{"compound": "Na2PtI6", "space_group": "R-3", "system": "+3% uniaxial strain along [11-20]", "method": "r2SCAN meta-GGA", "computed smallest direct gap [eV]": 1.472}